Computed values

crystal	symmetry	case	functional	result
Ba3IrO7	P4/mbm	(101) surface, ending in BaO over O	r2SCAN	displacement of surface oxygen atoms away from the middle of the slab 0.28 Å; displacement of surface barium atoms away from the middle of the slab -0.23 Å
Ca2PdPtZn intermetallic	#44	(110) surface, terminated by a half layer of Zn, with Ca beneath	r2SCAN	displacement of surface zinc atoms away from the middle of the slab -0.20 Å
Sc2Mn3Ru intermetallic	#12	(001) surface, terminated by a half layer of Ru, with Sc beneath	r2SCAN	displacement of surface ruthenium atoms away from the middle of the slab -0.21 Å
LaCrGe3	P63/mmc	(10-10) surface, ending in Ge over La	r2SCAN	displacement of surface germanium atoms away from the middle of the slab 0.02 Å
Mn2CoGe	Imm2	(010) surface, ending in Mn2CoGe over Mn2CoGe	r2SCAN	displacement of surface germanium atoms away from the middle of the slab 0.00 Å; displacement of surface cobalt atoms away from the middle of the slab -0.20 Å
ErCu2Si2	I4/mmm	(103) surface, ending in Cu over Si	r2SCAN	displacement of surface copper atoms away from the middle of the slab -0.31 Å
TaW7 intermetallic	#229	(211) surface, terminated by a half layer of W, with TaW3 beneath	r2SCAN	displacement of surface tungsten atoms away from the middle of the slab -0.24 Å
Mg3Ir intermetallic	#185	(10-10) surface, Mg-terminated, with MgIr, Mg and Mg3Ir beneath	r2SCAN	displacement of surface magnesium atoms away from the middle of the slab -0.11 Å
CaZrRuO6	P-31c	(0001) surface, ending in half a plane of Ca over 3 O	r2SCAN	displacement of surface calcium atoms away from the middle of the slab -1.41 Å
Dy5Tl3 intermetallic	#193	(0001) surface, terminated by a half layer of Dy, with Dy3Tl3 beneath	r2SCAN	displacement of surface dysprosium atoms away from the middle of the slab -0.16 Å
lithium holmium antimonide (Li3HoSb2)	#164	(10-10) surface, terminated by Li (out of LiSb), with Sb (out of LiSb) and LiHo beneath	r2SCAN	displacement of surface lithium atoms away from the middle of the slab 0.10 Å
Y2O2(CN2)	P63/mmc	(10-10) surface, ending in half a plane of CN2 over YO	r2SCAN	displacement of surface carbon atoms away from the middle of the slab -0.14 Å; displacement of surface nitrogen atoms away from the middle of the slab -0.17 Å
alpha-Mg	-	(10-10) surface, Mg-terminated, with Mg beneath	r2SCAN	displacement of surface magnesium atoms away from the middle of the slab -0.12 Å
osbornite (TiN)	-	(100) surface, TiN-terminated, with TiN beneath	r2SCAN	displacement of surface titanium atoms away from the middle of the slab -0.12 Å; displacement of surface nitrogen atoms away from the middle of the slab 0.05 Å
rutile RhO2	-	(101) surface, O-terminated, with Rh beneath	r2SCAN	displacement of surface oxygen atoms away from the middle of the slab -0.07 Å
Hg2CdSeS2	#36	(100) surface, HgS-terminated, with CdSe beneath	r²SCAN+rVV10	displacement of surface sulfur atoms away from the middle of the slab -0.01 Å; displacement of surface mercury atoms away from the middle of the slab -0.31 Å
cubic GeTe	#225	(110) surface, terminated by a half layer of GeTe, with GeTe beneath	r²SCAN+rVV10	displacement of surface germanium atoms away from the middle of the slab -0.32 Å; displacement of surface tellurium atoms away from the middle of the slab 0.04 Å
bowieite (Rh2S3)	-	(010) surface, S-terminated, with 2 S beneath	r2SCAN	displacement of surface sulfur atoms away from the middle of the slab -0.06 Å
Y2Mn2B2C	C2/m	(001) surface, ending in Y over B	r2SCAN	displacement of surface yttrium atoms away from the middle of the slab -0.05 Å
CeCr4Al8 intermetallic	#139	(110) surface, terminated by a half layer of Cr, with 2 Al beneath	r2SCAN	displacement of surface chromium atoms away from the middle of the slab -0.14 Å
molybdenum sulfide (Mo3S4)	#148	(10-11) surface, S-terminated, with MoS beneath	r2SCAN	displacement of surface sulfur atoms away from the middle of the slab -0.01 Å
cubic BaZrO3	-	(210) surface, terminated by a half layer of BaO, with ZrO2 beneath	r2SCAN	displacement of surface barium atoms away from the middle of the slab -0.28 Å; displacement of surface oxygen atoms away from the middle of the slab -0.23 Å
strontium magnesium phosphide (SrMg5P4)	#164	(10-10) surface, terminated by a half layer of Mg2P2, with a half layer of Mg2P2 and SrMg beneath	r2SCAN	displacement of surface magnesium atoms away from the middle of the slab -0.42 Å; displacement of surface phosphorus atoms away from the middle of the slab -0.46 Å
benitoite-type BaSi4O9	-	(11-22) surface, O-terminated, with 2 O, SiO, O, O and Si beneath	r2SCAN	displacement of surface oxygen atoms away from the middle of the slab -0.91 Å